Calculated properties

When NbTaAl6 (space group C2/m) (-1% biaxial strain in the (001) plane) is calculated with r2SCAN+rVV10, the near-Fermi-level density of states (DOS, window half-width ≈ 0.2 eV) is 0.119 states/eV per atom. When AlB2P2As (space group P3m1) (+3% biaxial strain in the (10-10) plane, other dimensions held) is calculated with DFT-PBE, the near-Fermi-level density of states (DOS, window half-width ≈ 0.2 eV) is 0.242 states/eV per atom. We ran DFT-PBEsol on CoAuSn8 (space group C222) (-1% uniaxial strain along [100]) and found that its near-Fermi-level density of states (DOS, window half-width ≈ 0.2 eV) is 0.390 states/eV per atom, its E_strained − E_unstrained is 0.810 meV per atom and its applied uniaxial stress (σ > 0 for tension) is -1.016 GPa. We ran MS2 on Ti2NBr (space group Pmm2) (+1.5% biaxial strain in the (001) plane) and found that its near-Fermi-level density of states (DOS, window half-width ≈ 0.2 eV) is 0.469 states/eV per atom and its mean carrier speed at the Fermi energy is 2.250 10⁵ m/s. We ran WC on Pb2TiNbO6 (space group P4/mmm) (at 10 GPa) and found that its near-Fermi-level density of states (DOS, window half-width ≈ 0.2 eV) is 0.221 states/eV per atom. We ran r2SCAN+rVV10 on CrReS6 (space group P4/m) (on the lattice of MoReS6) (remark: doubtful) and found that its near-Fermi-level density of states (DOS, window half-width ≈ 0.2 eV) is 0.454 states/eV per atom. When RhCuAl (space group P3m1) (at 9 GPa) is calculated with WC, the near-Fermi-level density of states (DOS, window half-width ≈ 0.2 eV) is 0.435 states/eV per atom and the mean carrier speed at the Fermi energy is 5.688 10⁵ m/s. When δ′-dititanium nitride (space group I41/amd) (at 7.5 GPa) is calculated with DFT-PBE, the near-Fermi-level density of states (DOS, window half-width ≈ 0.2 eV) is 0.425 states/eV per atom. When Nb2Si3C4Ge (space group R3m) is calculated with rev-vdW-DF2, the near-Fermi-level density of states (DOS, window half-width ≈ 0.2 eV) is 0.504 states/eV per atom. When Zr2Nb3C2N3 (space group I4mm) is calculated with DFT (r2SCAN), the near-Fermi-level density of states (DOS, window half-width ≈ 0.2 eV) is 0.356 states/eV per atom. We ran DFT (r2SCAN) on beta-molybdenum digermanide (space group I4/mmm) (+1% biaxial strain in the (001) plane) and found that its near-Fermi-level density of states (DOS, window half-width ≈ 0.2 eV) is 0.141 states/eV per atom, its E_strained − E_unstrained is 3.536 meV per atom and its average in-plane stress (tensile positive) is 3.868 GPa. We ran MS2 on Hf2ZrNiSi4 (space group Pm) (+2% uniaxial strain along [010], other dimensions held) and found that its near-Fermi-level density of states (DOS, window half-width ≈ 0.2 eV) is 0.478 states/eV per atom. When L11 NiCu is calculated with DFT-PBEsol, the near-Fermi-level density of states (DOS, window half-width ≈ 0.2 eV) is 0.854 states/eV per atom and the mean carrier speed at the Fermi energy is 3.478 10⁵ m/s. We ran DFT-PBEsol on potassium hexafluorocobaltate(III) (space group Fm-3m) (+4.5% biaxial strain in the (001) plane, other dimensions held) and found that its near-Fermi-level density of states (DOS, window half-width ≈ 0.2 eV) is 0.709 states/eV per atom, its spin polarisation in the vicinity of the Fermi level is -100 %, its maximum local spin moment is 3.102 μ_B, its E_strained − E_unstrained is 14.61 meV per atom and its average in-plane stress (tensile positive) is 3.347 GPa. We ran DFT-PBEsol on Cu5AuSn2 (space group Amm2) and found that its near-Fermi-level density of states (DOS, window half-width ≈ 0.2 eV) is 0.259 states/eV per atom. When AgTlSe2 (space group R-3m) is calculated with vdW-DF-cx, the near-Fermi-level density of states (DOS, window half-width ≈ 0.2 eV) is 0.645 states/eV per atom and the mean carrier speed at the Fermi energy is 5.463 10⁵ m/s. When GeReS2Se2 (space group P3m1) (on the lattice of PdReS2Se2) is calculated with rev-vdW-DF2, the near-Fermi-level density of states (DOS, window half-width ≈ 0.2 eV) is 0.552 states/eV per atom, the spin polarisation in the vicinity of the Fermi level is 46.18 % and the maximum local spin moment is 0.662 μ_B. When Pt3Zn3SiSn (space group Amm2) is calculated with DFT-PBE, the near-Fermi-level density of states (DOS, window half-width ≈ 0.2 eV) is 0.364 states/eV per atom. When Pb2SiC (space group Pmm2) (-3.6% uniaxial strain along [001], other dimensions held) is calculated with rev-vdW-DF2, the near-Fermi-level density of states (DOS, window half-width ≈ 0.2 eV) is 0.345 states/eV per atom, the mean carrier speed at the Fermi energy is 9.068 10⁵ m/s and the applied uniaxial stress (σ > 0 for tension) is -2.429 GPa. When GeSi7 (space group R3) (-0.5% biaxial strain in the (0001) plane) is calculated with GFN1-xTB (tight binding), the near-Fermi-level density of states (DOS, window half-width ≈ 0.2 eV) is 0.124 states/eV per atom, the E_strained − E_unstrained is 0.493 meV per atom and the average in-plane stress (tensile positive) is -0.677 GPa. We ran DFT (r2SCAN) on C54 titanium disilicide and found that its near-Fermi-level density of states (DOS, window half-width ≈ 0.2 eV) is 0.342 states/eV per atom and its melting point is 1724 K. Measurements on it find a melting point of 1540 °C (C54 orthorhombic). When TiMo (space group Cmmm) (+2.4% shear strain between [100] and [010]) is calculated with AM05, the near-Fermi-level density of states (DOS, window half-width ≈ 0.2 eV) is 1.163 states/eV per atom, the mean carrier speed at the Fermi energy is 4.545 10⁵ m/s, the E_strained − E_unstrained is 1.399 meV per atom and the tangential stress is 1.278 GPa. We ran PBE+D3 on ZnCu (space group P4mm) (remark: doubtful) and found that its near-Fermi-level density of states (DOS, window half-width ≈ 0.2 eV) is 0.237 states/eV per atom. We ran revPBE on RuPd2Ni3Si3 (space group Amm2) (+3% biaxial strain in the (001) plane, other dimensions held) and found that its near-Fermi-level density of states (DOS, window half-width ≈ 0.2 eV) is 0.577 states/eV per atom, its E_strained − E_unstrained is 29.09 meV per atom and its average in-plane stress (tensile positive) is 10.95 GPa.